Calculated properties

BeB2CN4 in I-42m, temperature: 300 | DFT-r2SCAN | largest principal value of the r2SCAN BTE lattice thermal conductivity tensor at room temperature: 521.09 W/(m K) | r2SCAN-BTE orientationally averaged lattice thermal conductivity at room temperature in the isotopically pure limit: 653.01 W/(m K) | Γ_4ph/Γ_total of heat-carrying phonons at room temperature (r2SCAN, BTE): 0.8 % | κ-weighted median phonon MFP (r2SCAN, BTE, 300 K): 271.2 nm | aa component of the lattice thermal conductivity tensor at room temperature (BTE with r2SCAN force constants): 521.09 W/(m K) | κ_L along b at room temperature (r2SCAN, phonon BTE): 521.09 W/(m K)
InSn4Bi4Sb3 in P3m1 | r2SCAN+rVV10 | volume: 30.9 A^3/atom
Ti3BeB5 in Pmma | DFT-r2SCAN | minimum over directions of the phonon-limited resistivity ρ at room temperature (r2SCAN, with SOC correction if any): 7.32 uOhm cm
MoTc6Ni in P-6m2 | DFT-PBEsol | calculated energy band gap: 0.00 eV
TiMnCo4Ge2 in I41/amd | DFT-PBEsol | electrical resistivity due to phonon scattering at room temperature along the least resistive direction: 39.90 uOhm cm | mean spin polarisation of the phonon-limited current: 100 % | magnitude of the average transport spin polarization (electron–phonon scattering only): 100 % | phonon-limited current spin polarization P, maximized over direction: 100 %
Ta2In2CS2 in R-3m | vdW-DF3-opt2 | mass per unit volume: 8.37 g/cm3 | ΔE vs. competing phases: 5 meV per atom | electronic density of states at the Fermi level N(E_F): 0.33 per eV per atom
Pd2AuZn in P4/mmm | DFT-r2SCAN | electrical resistivity at 300 K: 3.5 uOhm cm
LiPrTe in I4/mmm | r2SCAN+rVV10 (remark: 4f levels left out) | calculated energy band gap: 0.00 eV
LiCoGa2 in Fm-3m | r2SCAN+rVV10, for the best-conducting or the mean polarisation (remark: above a zero of ε1 at 1.93 eV that is too damped to count) | energy ħω_pl of the lowest plasma resonance (highest-conductivity or mean polarisation): 14.92 eV
Cd2TeSe in P-4m2 | r2SCAN with spin-orbit coupling | r²SCAN valence-band split-off gap Δ_so: 0.625 eV | r2SCAN spin splitting at the valence band maximum: 0.000 meV | linear spin-splitting coefficient at the valence band maximum (r2SCAN): 0.01 eV Å | relative weight of the Rashba component in the r2SCAN valence-band-edge spin texture: 0.00 % | spin splitting at the bottom of the conduction band with the r2SCAN meta-GGA: 0.000 meV
wurtzite gallium mononitride | perturbation theory (r2SCAN) | high-frequency dielectric constant used as input to AMSET: 5.4
ScZrPd6 in Fm-3m | r2SCAN, harmonic | lowest zone-center optical phonon frequency from r2SCAN (imaginary modes shown as negative): 86 cm⁻¹ | r2SCAN wavenumber of the highest optical mode at Γ excluding the non-analytical term: 215 cm⁻¹ | ω_min at cell-doubling q-points (r2SCAN, negative if imaginary): 78 cm⁻¹ | phonon ω_min (r2SCAN, negative if imaginary, else 0): 0 cm⁻¹ | phonon cutoff frequency from r2SCAN: 226 cm⁻¹ | average phonon frequency (r2SCAN): 147 cm⁻¹